(11-20) hexagonal LaY2In3O9 surface (space group P63, no. 173) | the study of adsorption in HSE06 (starting from r2SCAN's structures) | HSE06 adsorption energy of OH: 1.50 eV